DFT results

DFT-PBEsol run on YFe2Ga2C (P4/mmm) finished: volume = 13.2 Å³ per atom